DFT results

* O vacancy with added N near the amorphous Al$_{2}$O$_{3}$/amorphous InGaZnO$_{4}$ interface, in the amorphous InGaZnO$_{4}$, 1.5 Å away from interface 1: r2SCAN (remark: one site in one model; a metastable level in HSE06; the glass itself may hold the carrier; the same calculation in HSE06 missed its lab check) ε(+1/0) − E$_{VBM}$, a-InGaZnO$_{4}$ 1.25 eV
* oxygen vacancy with incorporated hydrogen near the interface of amorphous SiO$_{2}$ on amorphous InGaZnO$_{4}$, model 2, in the amorphous InGaZnO$_{4}$, 2.3 Å away from interface 1: HISS (remark: one site in one model; one charge is only metastable; the glass itself may hold the carrier; the passivant doesn't stay bonded at the defect; a nearby site is lower; a lower state of another sort isn't counted; includes a wider rearrangement of the stack; an unsure charge correction; the same calculation in HSE06 missed its lab check) ε(+3/+1) − E$_{VBM}$, a-InGaZnO$_{4}$ 3.96 eV
* V_O + 2 H near the a-HfO$_{2}$/a-InGaZnO$_{4}$ interface, in the amorphous InGaZnO$_{4}$, 0.8 Å away from interface 1: TASK (remark: one site in one model; the glass itself may hold the carrier; the passivant doesn't stay bonded at the defect; includes a wider rearrangement of the stack; the same calculation in HSE06 missed its lab check) ε(+4/+2) − E$_{VBM}$, a-InGaZnO$_{4}$ 2.14 eV